Computed values

| compound | symmetry | system | method | remark | result |
|---|---|---|---|---|---|
| MgSnP | - | film, in (10$\bar{1}$1) orientation,, slab thickness of about 8 Å, indexed in the ordered cell, Sn atoms nearest the surface replaced with Pb | SCAN+rVV10 | - | work function φ 4.12 eV |
| Hf$_2$TiSi$_2$ | P4/mbm | neutral vacant titanium site (VTi), periodic cell with 30 atoms | r2SCAN | - | average outward breathing displacement of the defect's nearest neighbours 0.042 Å; largest displacement magnitude among host-lattice atoms 0.177 Å |
| germanium disulfide | Fdd2 | (010) slab, 15.0 Å slab | HISS | - | ionization potential 7.43 eV |
| CaY$_2$Al$_9$ | R$\bar{3}$m | - | revTPSS | - | density of states within about 0.4 eV of the Fermi energy 0.457 states/eV per atom |
| BeZnSe$_2$ | - | film, in (010) orientation,, approximately 8 Å thick, {110} in cubic notation | vdW-DF2 | - | conduction band minimum below the vacuum level 3.85 eV |
| W | Pm-3n | In substituting for W (12-fold site), 1 in 32 | HSE06 | - | density of states within about 0.4 eV of the Fermi energy 0.380 states/eV per atom |
| RbVOBr$_4$ | C2 | neutral interstitial bromine (Br$_{i}$), periodic cell with 28 atoms | HSE06+D3(BJ) | doubtful: differences from other cells or methods may come from unequal k-meshes, smearings or other settings | largest on-site spin moment 0.765 μ_B |
| Ti$_4$C$_2$O | C2/m | - | MACE-MPA-0 (machine-learned potential) | - | E$_{form}$ -1.31 eV per atom |
| Y$_2$Sb | P4/nmm | (100) slab, 8.8 Å slab | LDA | - | density of states within about 0.2 eV of the Fermi energy 1.198 states/eV per atom |
| AuAlS$_2$ | P2/c | (110) slab, 12.6 Å slab | r2SCAN+D4 | - | conduction band minimum below the vacuum level 4.92 eV |
| Ta$_2$NbRu$_4$Co$_5$ | Pm | - | r2SCAN | - | density of states within about 0.4 eV of the Fermi energy 0.964 states/eV per atom |
| Nb$_2$IrAl$_3$ | P6$_3$/mmc | (10$\bar{1}$0) slab, 8.9 Å slab | PBEsol | - | E$_{surf}$ 2.00 J m⁻² |
| Nb$_6$Si$_3$S$_3$TeSe$_2$ | P31m | - | SCAN+rVV10 | doubtful: it includes the strain energy of another functional's geometry | E$_{form}$ -0.64 eV per atom |
| Mn$_2$RhGa | F$\bar{4}$3m | tin dopant on a gallium site (SnGa), on 1 of 8 sublattice sites | PBEsol+DMFT | not the ground state | largest persistent d-electron local moment in the paramagnet 3.503 μ_B; instantaneous d-shell moment (maximum over sites) 3.679 μ_B |
| Bi$_3$SeS$_3$ | P2$_1$/m | arsenic dopant on a selenium site (AsSe), on 1 of 4 sublattice sites | r2SCAN | - | density of states within about 0.4 eV of the Fermi energy 0.293 states/eV per atom |
| LiCaBi | Pnma | (100) slab, 11.5 Å slab | r2SCAN | - | ionization potential 3.50 eV |